crystal, space group, functional, result
At4U, No. 12, r²SCAN+rVV10, average Bader volume of U 23.1 Å³; average Bader volume of At 51.7 Å³
Rh2IrPt9 intermetallic, No. 123, r²SCAN, size of the spin moment per rhodium atom with spin-orbit interaction included 0.32 μB; size of the spin moment per platinum atom with spin-orbit interaction included 0.11 μB; net spin moment μ_S from a spin-orbit calculation 1.67 μB per formula unit
C11H14N2OS, No. 2, r²SCAN+rVV10, nearest-neighbour H–N distance 1.03 Å; nearest-neighbour C–H distance 1.08 Å; nearest-neighbour C–O distance 1.23 Å; nearest-neighbour C–N distance 1.33 Å; distance between nearest carbon atoms 1.39 Å; nearest-neighbour C–S distance 1.68 Å
barium lanthanum platinum antimonide (BaLaPt2Sb2), No. 164, r²SCAN+rVV10, formation energy per atom -1.22 eV atom⁻¹
BaZn2Al2 intermetallic, No. 139, r²SCAN, principal EFG component V_zz at the Ba site 3.07 ×10²¹ V/m²; η_Q(Ba) 0.00; magnitude of C_Q(Ba) 17.5 MHz; Ba NQR frequency ν_NQR (highest line) 8.75 MHz; principal EFG component V_zz at the Zn site -2.21 ×10²¹ V/m²; η_Q(Zn) 0.00
La(H2PO2)3·H2O, No. 2, r²SCAN+rVV10, formation energy per atom -1.53 eV atom⁻¹
Sr3Ca2Pd2 intermetallic, No. 12, r²SCAN, cell volume per atom 34.4 Å3/atom
GeO8RuY2, No. 5, r²SCAN, formation energy per atom -2.44 eV atom⁻¹
La4GaGe3, Pmm2, r²SCAN, magnetic moment 0.00 μB per atom
Fe6Ge2P, No. 189, r²SCAN, calculated band gap 0.00 eV
palladium copper antimonide (Pd6CuSb), No. 12, r²SCAN, electronic density of states N(E_F) with SO coupling 0.42 per eV per atom
copper scandium selenide (CuScSe2), No. 12, r²SCAN, average Bader volume of Cu 13.9 Å³; average Bader volume of Sc 10.8 Å³; average Bader volume of Se 29.2 Å³